compound; case; functional; remark; result
α-cristobalite SiO2(101) with 4.9 single silanols per nm²; "band of the Si-O stretch of OH bonded to Si (the lower in wavenumber of 2 such; one mode per cell) at the reacting site after the step O-SiH3* + H2O → O-SiH2(OH)* + H2 (earlier: SiH3(NiPr2) binds at O-H and loses NiPr2 as HNiPr2), 1.6 nm² cell"; DFT (PBEsol); "not checked against measurements; the product may have lower forms"; infrared intensity per cell for polarization perpendicular to the surface 9.1 km/mol
bare silicon (001) surface with a 2×1 reconstruction; band of the Si-H stretch of SiH2 bonded to two Si (2 modes per cell) at the reacting site after the step Si2H6(g) → Si2H5* + H* (at the two atoms of one dimer (bare Si and bare Si)), 2.4 nm² cell; DFT (PBEsol); "not checked against measurements; the product may have lower forms; rough, from few k-points"; infrared band strength per cell, summed over the two in-plane axes 84 km/mol
(11-20)-oriented 4H-SiC with hydrogen surface termination outside the reaction site; "band of the Si-H stretch of SiH bonded to three C (the higher in wavenumber of 2 such; 2 modes per cell) at the reacting site before the step SiH4(g) → SiH3* + H* (at two bonded surface atoms (bare Si and bare C)), 1.1 nm² cell"; DFT (PBEsol); not checked against measurements; infrared intensity per cell for polarization perpendicular to the surface 35 km/mol
β-Si3N4(0001) with 6.0 NH2 and 6.0 NH per nm²; "band of the C-C stretch of CH bonded to two C and Hf (mixed with the bend of CH bonded to two C and Hf; the highest in wavenumber of 3 such; one mode per cell) at the reacting site after the step N-H* + Hf(MeCp)2Me(OMe) → N-Hf(MeCp)2(OMe)* + CH4, 1.5 nm² cell"; DFT (PBEsol); "not checked against measurements; the product may have lower forms"; infrared intensity per cell for polarization perpendicular to the surface 3.5 km/mol
hydroxylated α-Al2O3(0001) slab bearing 15.3 bridging OH per square nanometer of surface; "band of the O-H stretch of OH bonded to two Al (the lower in wavenumber of 2 such; 7 modes per cell), 1.4 nm² cell"; DFT (PBEsol); not checked against measurements; infrared intensity per cell for polarization perpendicular to the surface 47 km/mol
Ge(100)-(2×1), with one OH and one H on each dimer, and every OH on the same side of the row; band of the O-H stretch of OH bonded to Ge (4 modes per cell), 1.3 nm² cell; rev-vdW-DF2; not checked against measurements; infrared intensity per cell for polarization perpendicular to the surface 58 km/mol
hydroxylated (-111) surface of monoclinic HfO2 with 2.3 terminal OH/nm² and 2.3 bridging OH/nm²; "band of the W-O stretch of O bonded to W (mixed with the bend of OH bonded to two Hf; one mode per cell) at the reacting site after the step O-H* + WF6 → O-WF5* + HF, 1.3 nm² cell"; DFT (PBEsol); "not checked against measurements; the product may have lower forms; rough, from few k-points"; infrared band strength per cell, summed over the two in-plane axes 200 km/mol
clean AlAs(110); "band of the rock of CH3 bonded to C (the 2nd highest in wavenumber of 3 such; 2 modes per cell) at the reacting site after the step AsH2C(CH3)3(g) → AsHC(CH3)3* + H* (at two bonded surface atoms (bare Al and bare As)), 1.4 nm² cell"; DFT (PBEsol); "not checked against measurements; the product may have lower forms; rough, from few k-points"; infrared band strength per cell, summed over the two in-plane axes 4.4 km/mol
AlN(10-10), with one NH2 on each top Al and one H on each top N; "band of the rock of CH3 bonded to C (mixed with the C-C stretch of CH3 bonded to C; N-C stretch of CH2 bonded to C and N; the 2nd highest in wavenumber of 3 such; 3 modes per cell) at the reacting site after the step N-H* + Hf(NEtMe)4 → N-Hf(NEtMe)3* + HNEtMe, 0.9 nm² cell"; DFT (PBEsol); "not checked against measurements; the product may have lower forms; rough, from few k-points"; infrared band strength per cell, summed over the two in-plane axes 190 km/mol